First-principles data

| formula | space group | system | theory | remark | result |
|---|---|---|---|---|---|
| cubic boron arsenide | - | Mo incorporated on the B sublattice, defect conc. 1E20/cm3, q = +1, 2 unpaired e⁻, excl. free-carrier scattering | HSE06 (partly with r²SCAN force constants) + T-matrix and Boltzmann transport | the same calculation in r2SCAN missed its lab check on dopants that give free carriers; leaves out scattering by the defect's spin or reorientation; from a small supercell, whose images affect the defect strongly | phonon heat conductivity at a temperature of 200 K 149 W/m-K; phonon heat conductivity at a temperature of 400 K 103 W/m-K; phonon heat conductivity at a temperature of 600 K 85.2 W/m-K |
| polar orthorhombic Hf<sub>0.5</sub>Zr<sub>0.5</sub>O<sub>2</sub> (space group 29) with cation-site Mg at 3.12% and compensating O vacancies on 1.56% of the O sublattice | - | (001) thin film, in-plane biaxial strain -2%, one Zr<sub>16</sub>Hf<sub>15</sub>MgO<sub>63</sub> quasirandom supercell, homogeneous ferroelectric switching along the polar/spacer layer-exchange path | r²SCAN+rVV10 | - | transition-state volume per cation 32.58 Å^3; theoretical electronic band gap (at the transition state) 4.35 eV |
| amorphous InGaZnO_x (In/Ga/Zn molar ratio 4/1/1) | - | In atom (bonded to 6 O at 2.15 to 2.31 Å), pristine, quenched model 1 | LAK on r²SCAN geometries | such values missed their lab check, which had only other elements; a learned potential made the glass | quadrupole coupling constant C_Q of ¹¹⁵In -162 MHz |
| Σ51 (551)[1-10] symmetric tilt grain boundary in CsCl-type RuAl | - | - | DFT (r2SCAN) | not checked against measurements | grain boundary energy 1.677 J m-2; excess volume per unit area 0.28 angstrom |
| gas-phase reaction TiEt4 + NH3 → TiEt3(NH2) + C2H6 | - | - | CCSD(T)//PBE0-D3(BJ) | not checked against measurements; the barrier from the reactants' complex may be much higher | Δ‡H (one step, 298 K, from separated reactants) 39.4 kJ/mol |
| Al<sub>2</sub>Sc | Fd-3m | Al on Sc's site paired with one Sc vacancy | RPBE | the same calculation in r2SCAN missed its lab check on diffusion in compounds | effective formation energy at 300 °C and exact stoichiometry 3.28 eV |
| adsorbed SiF<sub>3</sub>CH<sub>3</sub> on Mo(110) | - | - | detailed balance with unit sticking on r²SCAN+rVV10//rev-vdW-DF2 | the same calculation in rev-vdW-DF2 missed its lab check on binding energies | desorption rate constant at 200 °C, log10(k/s⁻¹) 11.0; desorption rate constant at 300 °C, log10(k/s⁻¹) 11.7; desorption rate constant at 400 °C, log10(k/s⁻¹) 12.1 |
| Lu<sub>3</sub>Ir<sub>3</sub>Ga<sub>8</sub> | Immm | structure optimized with r2SCAN, axes chosen so that c > b > a | PBEsol + Boltzmann transport with a constant mean free path | not checked against measurements | transverse orbital magnetoresistance Δρ/ρ at Bλ = 100 T nm (averaged over three axes) 3.7 %; transverse orbital magnetoresistance Δρ/ρ at Bλ = 1000 T nm (averaged over three axes) 90 %; orbital Δρ/ρ (B ∥ I, three-axis average, Bℓ = 100 T nm) 1.8 %; orbital Δρ/ρ (B ∥ I, three-axis average, Bℓ = 1000 T nm) 27 % |
| baddeleyite-type hafnium dioxide | - | Si incorporated on the Hf sublattice, spin magnetic moments of 0 and 1 μB in charge states 0 and -1, respectively, metastable in charge state 0 | DFT (r2SCAN) | such values missed their lab check | energy released on relaxing charge state 0 from the equilibrium geometry of charge state -1 to its own 1.95 eV |
| amorphous HfO<sub>2</sub> MIM capacitor with Pt(111) electrodes | - | Hf atom (bonded to 7 O at 2.06 to 2.27 Å; 5.5 Å into the amorphous HfO2 from the electrode's outer plane) in a stack | LAK ΔSCF on r²SCAN geometries | atoms' shifts narrowly missed their lab check; one small model of the interface; the stack has a lower, rebuilt form; the shift's zero is unsure by a few tenths of an eV; the frozen core made Hf's shifts 21% too large in test molecules | Hf 4f CLS vs. mean BE in a-HfO<sub>2</sub> at 3–5.5 Å from the metal -0.21 eV |
| the gas-phase reaction CH3CH2SH + cyclo[OSiH2OSiH2] → CH3CH2SSiH2OSiH2OH | - | second reactant: a molecular model of a siloxane ring of two Si; surface modeled: silica | ωB97X-D3(BJ) | - | Hirshfeld charge of the reaction-site Si atom in the product 0.38 e |
| hexagonal wurtzite ZnO(0001) surface hydroxylated with 5.6 bridge-bonded OH per nm² | - | reaction O-H* + GaCl3 → O-GaCl2* + HCl (first ligand exchange), cell cross-section 1.08 nm² parallel to the surface | r²SCAN+rVV10 | the polar slab has an unscreened field | new Ga-O bond length in the product 1.77 angstrom |
| a Si dangling bond (backed by three C) with added H near the interface of SiO2 on the polar faces of 4H-SiC | - | 0.8 Å into the 4H-SiC from interface 1, the Si face, (0001), of 4H-SiC against SiO2 | hybrid DFT (HSE06) | one site in one model; a lower structure may be missing; this method missed its lab check | binding energy E<sub>b</sub> referenced to an isolated H atom, positive for a bound state, with the defect charge unchanged at 0 3.61 eV; binding energy with respect to free atomic hydrogen (positive when bound) for E<sub>F</sub> at the valence band edge of 4H-SiC 1.89 eV; hydrogen binding energy referenced to the isolated atom (Fermi energy at the center of the 4H-SiC bandgap, positive if favorable) 3.46 eV; energy released on binding a free H atom with the Fermi level at the bottom of the 4H-SiC conduction band 3.53 eV |
| ScRhSi2 | Pnma | r2SCAN structure, axes b < a < c | LAK | - | ballistic-limit conductance per cross-sectional area, current crossing the (001) plane 0.0924 ×10¹⁵ S/m²; ballistic-limit conductance per cross-sectional area, current crossing the (100) plane 0.182 ×10¹⁵ S/m²; ballistic-limit conductance per cross-sectional area, current crossing the (010) plane 0.270 ×10¹⁵ S/m²; ballistic-limit conductance per cross-sectional area, current crossing the (110) plane 0.256 ×10¹⁵ S/m²; ballistic-limit conductance per cross-sectional area, current crossing the (101) plane 0.163 ×10¹⁵ S/m²; ballistic-limit conductance per cross-sectional area, current crossing the (011) plane 0.251 ×10¹⁵ S/m² |
| SiH<sub>2</sub>Br<sub>2</sub>* on Si-terminated TiSi<sub>2</sub>(021) (C49 phase, cell with a < c < b) | - | - | optB88-vdW//rev-vdW-DF2 | the same calculation in rev-vdW-DF2 missed its lab check; some starts fell apart, so it may be short-lived | surface binding energy of the adsorbate, E<sub>b</sub> (negative if bound) -0.48 eV; formation energy E<sub>f</sub> with respect to gaseous HBr, SiH<sub>4</sub> and H<sub>2</sub> -2.05 eV |
| pristine (101) facet of anatase TiO<sub>2</sub> | - | ligand transfer O* + SOCl2 → O-SOCl* + Cl*, which hands Cl to a top Ti atom (originally bonded to 5 O), simulation cell with a 1.55 nm² cross-section parallel to the surface | RPBE//r²SCAN+rVV10 | not checked against measurements | barrier height measured from the adsorbed state 0.89 eV; relative energy of the transition state, with the separated reactants as zero 0.97 eV; transition-state energy relative to the final state, E<sub>TS</sub> − E<sub>FS</sub> 1.04 eV; effective barrier, defined as the largest rise from any state to a later state 0.97 eV |
| CH<sub>2</sub>CO* decomposition to CH<sub>2</sub>* + CO* on an Si-terminated MnP-type RhSi(011) slab with axes labelled so that b < a < c | - | - | harmonic transition-state theory on rev-vdW-DF2 | this method missed its lab check on barriers | log10 k<sub>f</sub>(200 °C) in s⁻¹ 4.2; log10 k<sub>f</sub>(300 °C) in s⁻¹ 5.9; log10 k<sub>f</sub>(400 °C) in s⁻¹ 7.1; log10 of the reverse rate constant in s⁻¹ at 300 °C, per site at unit coverages 6.4; log₁₀ of the surface reaction probability per collision from the gas phase at 300 °C 0.0 |
| (2×1)-reconstructed Si(100) surface with each dimer atom capped by a single F | - | etch step (*Si)2(*SiF)SiF + H2O(g) → (*Si)2(*SiF)Si(OH) + HF(g) (H2O replacing F), computational cell spanning 1.18 nm² in the surface plane | RPBE//r²SCAN+rVV10 | r2SCAN+rVV10 missed its lab check on barriers | barrier height ΔE‡ above the adsorbed pre-reaction complex 1.12 eV; transition-state energy minus the sum of the isolated reactant energies 1.06 eV; transition-state energy relative to the adsorbed products 0.82 eV |
| oxygen vacancy near the a-SiO<sub>2</sub>/a-InGaZnO<sub>4</sub> interface | - | site with 1 Ga, 1 In and 1 Zn neighbors in amorphous InGaZnO<sub>4</sub>, 3.1 Å away from interface 2, electron chemical potential at the a-InGaZnO<sub>4</sub> VBM, with respect to O<sub>2</sub> molecules | HISS | one site in one model; not checked against measurements | formation energy of the +1 charge state 1.02 eV; formation energy of the 0 charge state 3.84 eV |
| bare TiN(100) | - | reaction SiH(NMe2)3 → SiH(NMe2)2* + NMe2* (dissociative adsorption), 1.16 nm² cell | r²SCAN+rVV10 | its electronic state is in doubt | R(Si-N) in the transition-state geometry, bond broken 2.61 angstrom; lower bound on the magnitude of the imaginary frequency at the transition state 90 cm⁻¹ |
| 5-layer stack of WSe2 in AbA CaC BcB CaC AcA stacking | - | atomic planes listed from the bottom, A/B/C for anions and a/b/c for cations | optB86b-vdW | not checked against measurements | VB edge position relative to E<sub>vac</sub> on the upper side -5.064 eV; conduction band edge with respect to the vacuum level above the slab -3.984 eV |
| amorphous Ta<sub>2</sub>O<sub>5</sub> with 4.7 OH/nm² | - | reaction O-H* + MoO2Cl2 → O-MoO2Cl* + HCl at a full inhibitor layer of butylphosphonic acid (bound by BuPO3H2 + OH* → PC4H10O3* + H2O; 4.7 per nm²), less one molecule per cell,, 1.27 nm² slab cell, gas phase at 10 Pa | transition-state theory on optB88-vdW//r²SCAN+rVV10 | not checked against measurements; one patch of a glass that a learned potential made; the reference layer relaxed to a lower form; the slab has a lower form; with estimated vibrations | k<sub>B</sub> T² d ln k/dT for the reaction from the adsorbed state at 400 °C 1.98 eV; log10[k(400 °C)/s⁻¹] for the adsorbed precursor state reacting -1.6; log10 of the reverse rate constant in s⁻¹ at 400 °C 7.3; lg of the reactive collision probability at the surface at 400 °C -10.2 |
| gas-phase dissociative ionization e⁻ + AlH(NMe2)2 → AlH(NMe2)⁺ + NMe2 + 2 e⁻ | - | - | B2GP-PLYP-D3(BJ)//ωB97X-D3(BJ) | not checked against measurements | thermodynamic threshold energy at 0 K 10.51 eV |
| oxygen at a coherent Σ3 (111)[1-10] twin boundary in face-centered cubic aluminum | - | solute coverage of 1.21 nm⁻² | DFT (r2SCAN) | this method missed its lab check; the solute's site lies off the boundary plane | lowest segregation energy E<sub>seg</sub>,min with respect to the most stable solute site in bulk Al (negative if bound) -0.01 eV |
| α-cristobalite SiO2(101) with 4.9 single silanols per nm² | - | Cl atom (in Cl3H3HfO4Ta; bonded to Hf; accepting an H bond from O; one of 3 alike) of the adsorbed product of the step Ta-O-H* + HfCl4 → Ta-O-HfCl3* + HCl (earlier: TaCl5 binds at O-H and loses Cl as HCl, then H2O replaces the grafted group's Cl with OH, releasing HCl (four times)), coverage 0.61 per nm² | r²SCAN ΔSCF on r²SCAN+rVV10 geometries | its lab check passed, but had no case like this; the product may have lower forms | Cl 2p3/2 XPS peak position on a binding-energy scale zeroed at the adsorbate-free surface's vacuum level and calibrated with one measured line 204.47 eV |
| gaseous TiH | - | name: titanium monohydride | ωB97M-V//ωB97X-D3(BJ) | - | Ti 4s contribution to the orbital from which the electron is removed in vertical ionisation 70 %; Ti 3d contribution to the orbital from which the electron is removed in vertical ionisation 22 %; fraction of the vertically ionized orbital outside the occupied free-atom shells 6 %; root-mean-square (RMS) radius of the orbital from which the electron is removed in vertical ionization 1.9 angstrom |
| sinoite (disilicon dinitride oxide) | - | P incorporated on the Si sublattice neighboring H at an interstitial site, defect charge of -2 | DFT (r2SCAN) | - | Bader atomic charge at a single Si site (distance to defect centre: 3.0 Å) 3.12 e; Bader atomic charge at a single N site (distance to defect centre: 3.1 Å) -2.31 e; Bader atomic charge at a single Si site (distance to defect centre: 3.5 Å) 3.09 e; average Bader charge of 2 O atoms 3.6 Å from the defect center -1.65 e; Bader atomic charge at a single O site (distance to defect centre: 4.2 Å) -1.65 e; Bader atomic charge at a single N site (distance to defect centre: 4.3 Å) -2.30 e |
| W(110)/amorphous SiO<sub>2</sub>/W(110) with an excess of 1.8 O atoms nm⁻² | - | O atom (bonded to 1 Si at 1.64 Å and 2 W at 2.18 Å; 1.7 Å into the amorphous SiO2 from the electrode's outer plane) in a stack | DFT (r2SCAN) | one small model of the interface; the stack has a lower, rebuilt form | ground-state net Bader charge on the oxygen atom -1.47 e; increase in electron population on the core-hole atom from states within about 1 eV of the Fermi energy -0.03 |
| an isolated pair of neutral F and Cs atoms | - | lowest electronic state found, spin-unrestricted | scalar-relativistic r²SCAN | - | ⟨S²⟩(R = 1.8 Å) 0.00; ⟨S²⟩(R = 2 Å) 0.00 |
| magnesia | Fm-3m | C at an interstitial site, in the lowest-energy configuration along its migration path | hybrid DFT (HSE06) | not checked against measurements | triply degenerate eigenvalue of the elastic dipole tensor (q = +4, E<sub>F</sub> = E<sub>v</sub>, > 0 for dilatation of the crystal) 27.2 eV |
| one Mo atom on free-standing monolayer 1H-MoSe2 with a vacancy of one Mo and three of its Se neighbours (cut from the upper face) | - | as adsorbed, incident from above | r²SCAN+rVV10 | this method missed its lab check | out-of-plane position relative to the sheet centre plane 0.22 angstrom |
| the reaction cyclo[CH2CHCHCHCHCH]* → C6H6* + H* on Al-terminated γ-TiAl(110) | - | - | rev-vdW-DF2 | not checked against measurements | reaction energy with each species adsorbed separately -0.85 eV |